We ran HSE06-D3(BJ)//r2SCAN+rVV10 with a ωB97M-V cluster correction on the reaction ZrCl4 → ZrCl3* + Cl* (dissociative adsorption) on SiO2(0001) (α-quartz, bare, siloxane termination) (in-plane supercell area of 1.44 nm²) (remark: not checked against measurements) and found that its adsorption energy before reaction (negative if bound) is -0.52 eV. We ran PBEsol (partly with r2SCAN force constants) + T-matrix and Boltzmann transport on interstitial F in monoclinic HfO2 (space group P21/c) (charge -1, no free-carrier scattering, averaged over directions) (remark: the same calculation in r2SCAN missed its lab check on dopants that give free carriers; the defect's scattering is probably a little low; the host's anharmonic force constants fit less well than usual) and found that its threshold defect concentration (lowering the lattice thermal conductivity at 300 K by 10%) is 4.2e+19 cm⁻³ and its threshold defect concentration (lowering the lattice thermal conductivity at 300 K by 50%) is 6.6e+20 cm⁻³. When the etch step *NH + HF(g) → F (on 1 Mo) + *NH-H (HF splitting its H-F bond; once the site has reacted with 1 HF) on clean β-Mo2N(001) surface (surface area of 1.44 nm² per cell) is calculated with r2SCAN+rVV10 (remark: r2SCAN+rVV10's magnetism here may be an artefact; the saddle covers only a later part of the step; the surface is metastable, as it has a lower form), the N-H distance at the transition state (a bond that the reaction forms) is 2.07 Å, the F-H distance at the transition state (a bond that the reaction breaks) is 0.96 Å and the lower bound on the transition state's imaginary frequency is 506 cm-1. When perovskite CaTiO3:Sr,Zr (4 Sr_Ca + 4 Zr_Ti per 8 f.u.) (one SQS supercell, lattice and ions fully relaxed) is calculated with r2SCAN+rVV10 (remark: not checked against measurements; the perovskite cell's tilts and polarity may come from its cation order), the energy relative to 0.5 perovskite CaTiO3 + 0.5 perovskite SrZrO3 is 127.7 meV per formula unit. When an ordered monolayer of the alcohol C8H18O (R-OH → RO* + H*, R = octyl, H* on a surface anion) on bare tetragonal SrTiO3(001), SrO-ended (grafting density 3.3 molecules/nm², 1 per simulation cell) is calculated with rev-vdW-DF2 (remark: this kind of calculation missed its lab check; such tilts were far too large), the tilt of the tails from the surface normal is 55 degrees. When an N atom (bonded to 3 Si at 1.73 to 1.74 Å; 2.8 Å from the defect's centre; 3.7 Å into the amorphous Si3N4 from the other interface) at an N vacancy (charge 0; spin moment 1 μB; 4.3 Å into the amorphous Si3N4 from the interface) in a stack of Si3N4 on Si(001) is calculated with PBEsol ΔSCF on HSE06 geometries (remark: atoms' shifts narrowly missed their lab check; one small model of the interface), the initial-state part of the N 1s shift (relative to the same atom without the defect) is 0.21 eV and the final-state (screening) part of the N 1s shift (relative to the same atom without the defect) is -0.23 eV. When CH3CH2I/Mo(110) with 2.3 acac nm⁻² preadsorbed (1.75 nm² cell, acac: acetylacetonate) is calculated with RPBE//rev-vdW-DF2 (remark: the same calculation in rev-vdW-DF2 missed its lab check on clean surfaces; the layer has a lower arrangement that the search missed), the adsorption energy (negative if bound) is 0.35 eV. When the reaction Si-O + NH3 → Si-NH2 + H-O of one molecule with one Si-O bond in HfSiO4 glass (one bond chosen as representative, 1.62 Å long, coordination 4 O at the attacked Si and 2 Si at the leaving O, angle at that O 133°) is calculated with PBE0-D3(BJ) on r2SCAN+rVV10 geometries (remark: barely checked against measurements; a learned potential made the glass; other bonds change too; probably about 0.2 eV too low, to judge by coupled cluster on molecules; the search is unsure in glasses with a metal; includes the molecule's move from another atom, where it may react more easily; a higher saddle may lie on the way; the search may have missed a lower form), the activation barrier (from the molecule's lowest state beside the bond) is 1.45 eV.